Formula, Symmetry, System, Theory, Formation energy [eV]
MgZnSSe, P3m1, "neutral Zn vacancy, 36-atom cell, from the pure elements", PBEsol, 3.98